First-principles data

## rhombohedral magnesium gadolinium oxide MgGd3O (#166)
SCAN+rVV10 results
near-Fermi-level density of states (DOS, window half-width ≈ 0.4 eV): 0.746 states/eV per atom
largest atomic spin magnetic moment: 7.086 μB

## hexagonal Ni8AgAu3 intermetallic (#187)
PBEsol results
near-Fermi-level density of states (DOS, window half-width ≈ 0.4 eV): 1.713 states/eV per atom
spin polarization around the Fermi energy: -45.55 %
largest atomic spin magnetic moment: 0.444 μB

## trigonal In2B4PSb5 (#156), (0001) in-plane biaxial strain of +1.5%
PBEsol results
near-Fermi-level density of states (DOS, window half-width ≈ 0.4 eV): 0.343 states/eV per atom

## rhombohedral Ca3Ni8In intermetallic (#160), at 5 gigapascals
r2SCAN results
near-Fermi-level density of states (DOS, window half-width ≈ 0.4 eV): 0.760 states/eV per atom

## trigonal ordered Si1.5Sn0.5C (#156), (0001) in-plane biaxial strain of -0.75%
BEEF-vdW results
near-Fermi-level density of states (DOS, window half-width ≈ 0.4 eV): 0.119 states/eV per atom
E_strained − E_unstrained: 1.497 meV per atom
mean biaxial stress (tension positive): -2.059 GPa

## trigonal hafnium niobium sulfide HfNbS4 (#164), +2.4% [1-100] uniaxial strain, lateral dimensions fixed
r2SCAN+rVV10 results
near-Fermi-level density of states (DOS, window half-width ≈ 0.4 eV): 0.355 states/eV per atom
E_strained − E_unstrained: 5.666 meV per atom
tension-positive uniaxial stress: 3.578 GPa

## orthorhombic ordered Co2Si0.5Ge0.5 (#31)
PBEsol results
near-Fermi-level density of states (DOS, window half-width ≈ 0.4 eV): 1.071 states/eV per atom
spin polarization around the Fermi energy: -7.26 %
Hill-averaged shear modulus GH: 106.0 GPa
E_VRH: 276.3 GPa
largest atomic spin magnetic moment: 0.362 μB
Poisson's ratio (Voigt–Reuss–Hill average): 0.303

## orthorhombic tantalum rhodium gold antimonide Ta12RhAuSb2 (#25), (001) in-plane biaxial strain of -0.8%
r2SCAN+SOC results
near-Fermi-level density of states (DOS, window half-width ≈ 0.4 eV): 0.732 states/eV per atom
E_strained − E_unstrained: 3.301 meV per atom
mean biaxial stress (tension positive): -3.771 GPa